Task: estimate the LAK on r2SCAN geometries result for an In atom (neighbours O at 2.12, 2.13, 2.15, 2.15, 2.31 and 2.33 Å; nearest metal Ga at 3.11 Å; 4.89 Å from the defect) at an O vacancy (charge +1; the missing O was bonded to 1 In and 2 Ga; nearest metals Ga at 1.6 Å, In at 1.8 Å, Ga at 2.6 Å, Ga at 3.3 Å and In at 3.4 Å) in amorphous InGaO_x (In/Ga = 1/2) (remark: not checked against measurements; a learned potential made the glass; the isotropic part lacks core polarization; this form is never the stable one in HSE06).
Answer: isotropic ¹¹⁵In hyperfine coupling 34.4 MHz, principal ¹¹⁵In hyperfine value (smallest in size) 32.3 MHz, principal ¹¹⁵In hyperfine value (middle in size) 32.7 MHz and principal ¹¹⁵In hyperfine value (largest in size) 38.0 MHz

Task: estimate the r²SCAN result for an In atom (neighbours O at 2.01, 2.06, 2.09, 2.27 and 2.54 Å; nearest metal Ga at 3.30 Å; 3.92 Å from the defect) at an O vacancy with one H 3.2 Å away (charge 0; as H on metal; the missing O was bonded to 1 In and 2 Ga; the metals nearest to the vacant site are In at 1.6 Å, Ga at 2.0 Å, Ga at 2.7 Å, Ga at 3.5 Å and In at 3.7 Å) in amorphous InGaO_x (In/Ga = 1/1) (remark: not checked against measurements; a learned potential made the glass; this method's Ga and In couplings were 30 to 70% too small in two measured radicals; the isotropic part lacks core polarization; this form is never the stable one in HSE06).
Answer: isotropic ¹¹⁵In hyperfine coupling 66.0 MHz, principal ¹¹⁵In hyperfine value (smallest in size) 63.9 MHz, principal ¹¹⁵In hyperfine value (middle in size) 64.2 MHz and principal ¹¹⁵In hyperfine value (largest in size) 70.0 MHz

Q: What does HSE06 on r2SCAN geometries give for an In atom (neighbours O at 2.03, 2.06, 2.11 and 2.13 Å; nearest metal Zn at 3.09 Å; 7.7 Å from the defect) at an O vacancy holding one H (charge 0; as H on metal; the missing O was bonded to 1 In and 2 Ga; nearest metals Ga at 1.7 Å, Ga at 1.7 Å, Zn at 2.9 Å, In at 3.4 Å and Zn at 3.5 Å) in melt-quenched amorphous InGaZnO₄ (quench rate 270 K/ps) (remark: not checked against measurements; a learned potential made the glass; this method's Ga and In couplings were 30 to 70% too small in two measured radicals; the isotropic part lacks core polarization; this form is never the stable one in HSE06)?
A: The isotropic ¹¹⁵In hyperfine coupling is 83.0 MHz, the principal ¹¹⁵In hyperfine value (smallest in size) is 80.0 MHz, the principal ¹¹⁵In hyperfine value (middle in size) is 80.0 MHz and the principal ¹¹⁵In hyperfine value (largest in size) is 89.0 MHz.

Q: What does HSE06 on r2SCAN geometries give for an In atom (neighbours O at 2.01, 2.05, 2.25 and 2.54 Å; nearest metal In at 3.24 Å; 2.13 Å from the defect) with the most spin in its sphere at an O vacancy (charge +1; the missing O was bonded to 2 In and 2 Zn; nearest metals Zn at 2.1 Å, In at 2.1 Å, Zn at 2.2 Å, In at 2.3 Å and Ga at 3.7 Å) in amorphous 5:1:6 indium-gallium-zinc oxide (remark: not checked against measurements; a learned potential made the glass; the structure isn't a minimum in HSE06; it may ionize in a larger cell; this method's Ga and In couplings were 30 to 70% too small in two measured radicals; the isotropic part lacks core polarization; this form is never the stable one in HSE06)?
A: The isotropic ¹¹⁵In hyperfine coupling is 2787 MHz, the principal ¹¹⁵In hyperfine value (smallest in size) is 2718 MHz, the principal ¹¹⁵In hyperfine value (middle in size) is 2723 MHz and the principal ¹¹⁵In hyperfine value (largest in size) is 2921 MHz.

Q: What does r²SCAN give for an In atom (neighbours O at 2.14, 2.17, 2.18 and 2.18 Å; H at 2.38 Å; nearest metal Zn at 2.75 Å; 2.02 Å from the defect) with the most spin in its sphere at an O vacancy holding one H (charge 0; as H on metal; the missing O was bonded to 3 In and 1 Zn; nearest metals Zn at 1.9 Å, In at 2.0 Å, In at 2.3 Å, In at 2.6 Å and Zn at 3.7 Å) in amorphous 1:1:2 indium-gallium-zinc oxide (remark: not checked against measurements; a learned potential made the glass; it may ionize in a larger cell; this method's Ga and In couplings were 30 to 70% too small in two measured radicals; the isotropic part lacks core polarization; this form is never the stable one in HSE06)?
A: The isotropic ¹¹⁵In hyperfine coupling is 4778 MHz, the principal ¹¹⁵In hyperfine value (smallest in size) is 4724 MHz, the principal ¹¹⁵In hyperfine value (middle in size) is 4726 MHz and the principal ¹¹⁵In hyperfine value (largest in size) is 4884 MHz.

Task: estimate the r²SCAN result for an In atom (neighbours O at 2.07, 2.12, 2.15 and 2.23 Å; nearest metal Ga at 2.98 Å; 2.04 Å from the defect) with the most spin in its sphere at an O vacancy with one H 2.3 Å away (charge 0; as H on metal; the missing O was bonded to 3 In and 1 Zn; the metals nearest to the vacant site are In at 1.9 Å, In at 2.0 Å, In at 2.7 Å, Zn at 2.7 Å and In at 3.4 Å) in amorphous 5:1:3 indium-gallium-zinc oxide (remark: not checked against measurements; a learned potential made the glass; the structure isn't a minimum in HSE06; this method's Ga and In couplings were 30 to 70% too small in two measured radicals; the isotropic part lacks core polarization; this form is never the stable one in HSE06).
Answer: isotropic ¹¹⁵In hyperfine coupling 1529 MHz, principal ¹¹⁵In hyperfine value (smallest in size) 1464 MHz, principal ¹¹⁵In hyperfine value (middle in size) 1467 MHz and principal ¹¹⁵In hyperfine value (largest in size) 1657 MHz

Q: What does HSE06 on r2SCAN geometries give for an In atom (neighbours O at 2.02, 2.11, 2.13, 2.15 and 2.29 Å; nearest metal Ga at 2.91 Å; 5.43 Å from the defect) at an O vacancy holding one H (charge 0; as H on metal; the missing O was bonded to 1 In and 2 Ga; nearest metals Ga at 1.7 Å, Ga at 1.9 Å, In at 2.4 Å, Ga at 3.4 Å and Zn at 3.5 Å) in amorphous 1:4:1 indium-gallium-zinc oxide (remark: not checked against measurements; a learned potential made the glass; it may ionize in a larger cell; this method's Ga and In couplings were 30 to 70% too small in two measured radicals; the isotropic part lacks core polarization; this form is never the stable one in HSE06)?
A: The isotropic ¹¹⁵In hyperfine coupling is 181 MHz, the principal ¹¹⁵In hyperfine value (smallest in size) is 178 MHz, the principal ¹¹⁵In hyperfine value (middle in size) is 178 MHz and the principal ¹¹⁵In hyperfine value (largest in size) is 187 MHz.

Q: What does LAK on r2SCAN geometries give for an In atom (neighbours O at 2.07, 2.12 and 2.16 Å; H at 1.97 Å; nearest metal Ga at 2.99 Å; 1.79 Å from the defect) at an O vacancy with one H 2.3 Å away (charge 0; as H on metal; the missing O was bonded to 2 In and 1 Ga; the metals nearest to the vacant site are Ga at 1.7 Å, In at 1.8 Å, In at 2.5 Å, Ga at 2.9 Å and Zn at 3.1 Å) in amorphous In-Ga-Zn oxide (In:Ga:Zn = 2:3:1) (remark: not checked against measurements; a learned potential made the glass; the isotropic part lacks core polarization; this form is never the stable one in HSE06)?
A: The isotropic ¹¹⁵In hyperfine coupling is 1248 MHz, the principal ¹¹⁵In hyperfine value (smallest in size) is 1187 MHz, the principal ¹¹⁵In hyperfine value (middle in size) is 1204 MHz and the principal ¹¹⁵In hyperfine value (largest in size) is 1353 MHz.

Q: What does LAK on r2SCAN geometries give for an In atom (neighbours O at 2.10, 2.10, 2.12, 2.22 and 2.26 Å; nearest metal Zn at 3.04 Å; 5.07 Å from the defect) at an O vacancy with one H 2.9 Å away (charge 0; as H on metal; the missing O was bonded to 2 In, 1 Ga and 1 Zn; the metals nearest to the vacant site are Ga at 1.6 Å, In at 2.2 Å, In at 2.3 Å, Zn at 2.4 Å and Ga at 3.2 Å) in amorphous 3:1:1 indium-gallium-zinc oxide (remark: not checked against measurements; a learned potential made the glass; the structure isn't a minimum in HSE06; it may ionize in a larger cell; the isotropic part lacks core polarization; this form is never the stable one in HSE06)?
A: The isotropic ¹¹⁵In hyperfine coupling is 38.5 MHz, the principal ¹¹⁵In hyperfine value (smallest in size) is 37.9 MHz, the principal ¹¹⁵In hyperfine value (middle in size) is 37.9 MHz and the principal ¹¹⁵In hyperfine value (largest in size) is 39.6 MHz.

Task: estimate the HSE06 on r2SCAN geometries result for an In atom (neighbours O at 2.07, 2.08, 2.15, 2.20 and 2.21 Å; nearest metal Zn at 2.97 Å; 7.35 Å from the defect) at an O vacancy holding one H (charge 0; as H on metal; the missing O was bonded to 2 Ga and 1 Zn; nearest metals Ga at 1.7 Å, Zn at 1.9 Å, Ga at 2.3 Å, Zn at 3.0 Å and In at 3.4 Å) in amorphous 2:1:2 indium-gallium-zinc oxide (remark: not checked against measurements; a learned potential made the glass; it may ionize in a larger cell; this method's Ga and In couplings were 30 to 70% too small in two measured radicals; the isotropic part lacks core polarization; this form is never the stable one in HSE06).
Answer: isotropic ¹¹⁵In hyperfine coupling 57.4 MHz, principal ¹¹⁵In hyperfine value (smallest in size) 57.1 MHz, principal ¹¹⁵In hyperfine value (middle in size) 57.3 MHz and principal ¹¹⁵In hyperfine value (largest in size) 57.9 MHz

Task: estimate the LAK on r2SCAN geometries result for an In atom (neighbours O at 2.07, 2.08, 2.13, 2.14 and 2.18 Å; nearest metal Zn at 2.82 Å; 5.03 Å from the defect) at an O vacancy holding one H (charge 0; as H on metal; the missing O was bonded to 2 In and 1 Zn; nearest metals Zn at 2.0 Å, In at 2.1 Å, In at 2.6 Å, Zn at 2.8 Å and Zn at 3.0 Å) in amorphous InZnO_x (In/Zn = 1/5) (remark: not checked against measurements; a learned potential made the glass; it may ionize in a larger cell; the isotropic part lacks core polarization; this form is never the stable one in HSE06).
Answer: isotropic ¹¹⁵In hyperfine coupling 84.0 MHz, principal ¹¹⁵In hyperfine value (smallest in size) 80.0 MHz, principal ¹¹⁵In hyperfine value (middle in size) 80.0 MHz and principal ¹¹⁵In hyperfine value (largest in size) 90.0 MHz

Q: What does LAK on r2SCAN geometries give for an In atom (neighbours O at 2.08, 2.08, 2.10, 2.18 and 2.26 Å; nearest metal Ga at 3.13 Å; 5.1 Å from the defect) at an O vacancy holding one H (charge 0; as H on metal; the missing O was bonded to 3 In and 1 Zn; nearest metals In at 1.9 Å, In at 2.4 Å, Zn at 2.5 Å, In at 2.6 Å and Zn at 3.6 Å) in amorphous In-Ga-Zn oxide (In:Ga:Zn = 4:2:3) (remark: not checked against measurements; a learned potential made the glass; it may ionize in a larger cell; the isotropic part lacks core polarization; this form is never the stable one in HSE06)?
A: The isotropic ¹¹⁵In hyperfine coupling is 119 MHz, the principal ¹¹⁵In hyperfine value (smallest in size) is 115 MHz, the principal ¹¹⁵In hyperfine value (middle in size) is 116 MHz and the principal ¹¹⁵In hyperfine value (largest in size) is 125 MHz.